Simulation summary

* adlayer of iPr-amd on Al/Cu-terminated η2-CuAl(001) (axes b < c < a), 1.48 nm² cell, iPr-amd: N,N'-diisopropylacetamidinate: RPBE//rev-vdW-DF2 (remark: not checked against measurements; at best metastable in rev-vdW-DF2; may be far too high, as forms that rebuild the surface were set aside) E_f/adsorbate (mean) at 2.7 per nm², gas references CH₄, NH₃ and H₂ 10.59 eV
* an adlayer of atomic C on Al-terminated Ni2Al3(10-11), 1.21 nm² cell: rev-vdW-DF2 (remark: not checked against measurements; the surface itself rearranges; lies above a mixture of thinner and denser layers in rev-vdW-DF2) mean energy of formation per adsorbate from CH₄(g) and H₂(g) at 5.8 per nm² 1.82 eV, mean energy of formation per adsorbate from CH₄(g) and H₂(g) at 8.3 per nm² 1.96 eV
* C5H5 adsorbed on the Si/Ti-terminated Ti₅Si₃(0001) surface, 1.44 nm² surface supercell: RPBE//rev-vdW-DF2 (remark: not checked against measurements; the program warned about an electronic state) mean energy of formation per adsorbate from CH₄(g) and H₂(g) at 0.7 per nm² 5.49 eV, mean energy of formation per adsorbate from CH₄(g) and H₂(g) at 1.4 per nm² 5.54 eV
* layer of adsorbed CH₃O on the Al/Cu-terminated (101) facet of θ-CuAl₂, 1.41 nm² surface supercell: RPBE//rev-vdW-DF2 (remark: not checked against measurements; lies above a mixture of thinner and denser layers in rev-vdW-DF2) E_f/adsorbate (mean) at 2.8 per nm², gas references CH₄, H₂O and H₂ 0.51 eV
* Rh(100) surface with a layer of adsorbed MeCp ligands, 1.82 nm² surface supercell: r2SCAN+rVV10//rev-vdW-DF2 (remark: not checked against measurements; a forced packing, past saturation) mean energy of formation per adsorbate from CH₄(g) and H₂(g) at 3.3 per nm² 5.00 eV
* Al-terminated NiAl(100) with an adlayer of O atoms, 1.0 nm² surface supercell: rev-vdW-DF2 (remark: not checked against measurements; the surface itself rearranges) average formation energy per adsorbate at a coverage of 12.1 nm⁻², relative to gas-phase O₂ -4.48 eV
* an adlayer of CH3O on Co/Si-terminated CoSi2(110), 1.21 nm² cell: RPBE//rev-vdW-DF2 (remark: not checked against measurements; the surface itself rearranges; at best metastable in rev-vdW-DF2; lies above a mixture of thinner and denser layers in rev-vdW-DF2) E_f/adsorbate (mean) at 11.5 per nm², gas references CH₄, H₂O and H₂ 1.79 eV
* O adlayer on the mixed Al/Ru-terminated RuAl(110) surface, 1.01 nm² surface supercell: rev-vdW-DF2 (remark: not checked against measurements) average formation energy per adsorbate at a coverage of 1.0 nm⁻², relative to gas-phase O₂ -3.20 eV, average formation energy per adsorbate at a coverage of 3.9 nm⁻², relative to gas-phase O₂ -3.17 eV, average formation energy per adsorbate at a coverage of 5.9 nm⁻², relative to gas-phase O₂ -3.19 eV, average formation energy per adsorbate at a coverage of 7.9 nm⁻², relative to gas-phase O₂ -3.19 eV
* O/D0_23-ZrAl₃(110) (Al-terminated), with O as atoms, 1.47 nm² surface supercell: optB88-vdW//rev-vdW-DF2 (remark: not checked against measurements; the surface itself rearranges; at best metastable in rev-vdW-DF2; lies above a mixture of thinner and denser layers in rev-vdW-DF2) average formation energy per adsorbate at a coverage of 10.2 nm⁻², relative to gas-phase O₂ -4.51 eV, average formation energy per adsorbate at a coverage of 14.3 nm⁻², relative to gas-phase O₂ -4.57 eV
* an adlayer of Cp on Mo/Si-terminated tetragonal MoSi2(110), 1.61 nm² cell: RPBE//rev-vdW-DF2 (remark: not checked against measurements) mean energy of formation per adsorbate from CH₄(g) and H₂(g) at 4.3 per nm² 7.34 eV
* an adlayer of acac on Ir(100), 1.19 nm² cell, acac: acetylacetonate: optB88-vdW//rev-vdW-DF2 (remark: not checked against measurements) E_f/adsorbate (mean) at 0.8 per nm², gas references CH₄, H₂O and H₂ 3.51 eV, E_f/adsorbate (mean) at 1.7 per nm², gas references CH₄, H₂O and H₂ 3.37 eV, E_f/adsorbate (mean) at 2.5 per nm², gas references CH₄, H₂O and H₂ 3.81 eV, E_f/adsorbate (mean) at 3.4 per nm², gas references CH₄, H₂O and H₂ 4.08 eV, E_f/adsorbate (mean) at 5.0 per nm², gas references CH₄, H₂O and H₂ 4.85 eV